Within r2SCAN, orthorhombic V2MnRh3 [Cmmm, #65] is found to have a λ_dip (reflectance) of 490 nm and a reflectivity at the dip of 61 %.